First-principles data

Crystal	Space group	System	Functional	Remark	Highest phonon wavenumber at q = 0 (without LO–TO splitting) [cm^-1]
SnZr₂S₃Se₃	P3m1	-	HSE06+D3(BJ)	without LO-TO splitting	351
AlGa2P2Sb	Cm	-	PET-OMAD-S (machine-learned potential)	without LO-TO splitting	420
TlNaS	P4/nmm	-	PET-OMAD-S+D3(BJ) (machine-learned potential)	without LO-TO splitting	235
Sc₂AsTe	P6₃/mmc	biaxially strained by -2% in the (0001) plane	PET-OMat-S (machine-learned potential)	without LO-TO splitting	253